When La2SiO5 (space group C2/c) (+3% biaxial strain in the (001) plane) is calculated with r2SCAN+SOC, the energy relative to the unstrained cell is 13.25 meV/atom and the mean in-plane stress, positive in tension is 4.395 GPa.